Simulation summary

Task: estimate the HSE06 on r²SCAN geometries result for a Ga atom (bonded to 5 O; 3.47 Å from the defect) at interstitial H (charge -1; as H on metal; nearest metals In at 1.8 Å, In at 1.9 Å, Ga at 2.6 Å, Ga at 3.0 Å and Ga at 3.1 Å) in amorphous In-Ga oxide (In:Ga = 1:2) (remark: such values missed their lab check; a learned potential made the glass; usually not the lowest form at this charge; includes a lasting rearrangement of the glass).
Answer: quadrupole coupling C_Q of ⁷¹Ga 11.7 MHz

Task: estimate the LAK on r²SCAN geometries result for a Ga atom (bonded to 4 O; 3.48 Å from the defect) at an O vacancy holding one H (charge -1; as H on metal; the missing O was bonded to 1 In and 2 Ga; nearest metals In at 1.9 Å, Ga at 2.0 Å, Ga at 2.8 Å, Ga at 3.5 Å and Ga at 3.6 Å) in In-Ga-O in the amorphous phase (In:Ga at. ratio 1:5) (remark: such values missed their lab check; a learned potential made the glass; it may ionize in a larger cell; metals trap two of the electrons, and in HSE06 such forms are almost never as stable as charge +1).
Answer: quadrupole coupling C_Q of ⁷¹Ga -16.7 MHz

Task: estimate the DFT (r2SCAN) result for a Ga atom (bonded to 4 O; 1.96 Å from the defect) at an O vacancy (charge +2; the missing O was bonded to 2 Ga and 1 Zn; nearest metals Ga at 2.0 Å, Ga at 2.1 Å, Zn at 2.5 Å, Ga at 3.6 Å and Zn at 3.7 Å) in amorphous Ga-Zn oxide (Ga:Zn = 5:1) (remark: such values missed their lab check; a learned potential made the glass; the sign means little, as η is near 1).
Answer: quadrupole coupling C_Q of ⁷¹Ga -24.4 MHz and field-gradient asymmetry η 0.98

Q: What does DFT (r2SCAN) give for a Ga atom (bonded to 4 O; 3.64 Å from the defect) at interstitial H (charge -1; as a hydroxyl; nearest metals Ga at 2.2 Å, Ga at 2.2 Å, Zn at 2.4 Å, Ga at 2.9 Å and Ga at 3.1 Å) in Ga-Zn-O in the amorphous phase (Ga:Zn at. ratio 2:1) (remark: such values missed their lab check; a learned potential made the glass; metals trap two of the electrons)?
A: The quadrupole coupling C_Q of ⁷¹Ga is 19.6 MHz and the field-gradient asymmetry η is 0.17.